r2SCAN predicts that Cl_i in inverse spinel Zn2SnO4 in Imma has a volume that one added Cl atom takes up of 18.6 Å³ and a change of the cell's net moment with one Cl atom added of 1 μB. r2SCAN+rVV10 predicts that interstitial Cl in Cd2ZnTe2Se in Cmc21 has a volume that one added Cl atom takes up of 21.0 Å³ and a change of the cell's net moment with one Cl atom added of 1 μB. r2SCAN+rVV10 gives Cl_i in monoclinic Mg2ZnTe3 in Cc a volume that one added Cl atom takes up of 17.2 Å³ and a change of the cell's net moment with one Cl atom added of 0.00 μB. r2SCAN gives Cl_i in monoclinic Y2Zr2N3 in C2/m (remark: with one N atom pushed out of its site) a volume that one added Cl atom takes up of 6.9 Å³.